* first transition state for breaking the W-O bond between WO₂(OH) and OWO₂OH (WO₃ cluster model) by HF₂⁻ in the presence of NH₄⁺ in water, 3 further explicit waters, etchant at 1 mol/L, its parts already together, a path on which the metal first binds the new group; at this point: W-F forms and H transfer: B3LYP-D4/C-PCM tungsten–oxygen separation along the bond to the leaving group 1.883 angstrom, absolute value of the imaginary frequency 79 cm-1, W···F distance for the bond being formed 2.899 angstrom, entering group–reaction centre–leaving group angle 70 degrees
* Int2 of W-O bond breaking in WO₂(OH)-OWO₂OH by H₂O₂ in aqueous solution (cluster model of WO₃, O-O bond of the reagent kept), 3 further explicit waters, etchant at 1 mol/L, a path on which the metal first binds the new group; at this point: with the bond whole and a new group other than water on the metal: B3LYP-D4/C-PCM tungsten–oxygen separation along the bond to the leaving group 1.866 angstrom